1. cubic TaMoTc₂ (space group Fm3̄m): DFT (r2SCAN) electrical resistivity due to phonon scattering at 300 K in the direction of highest conductivity, calculated with r²SCAN 26.65 μΩ-cm, resistivity ratio of the least conductive to the most conductive direction at the r2SCAN level 1, r2SCAN electron-phonon resistivity at 77 K in the Ziman approximation 3.68 μΩ-cm, temperature coefficient of resistivity (TCR) due to electron-phonon scattering at 300 K, calculated with r2SCAN 0.37 % per K, r2SCAN Drude scattering time τ at 300 K 5.9 fs, r2SCAN plasma frequency 5.60 eV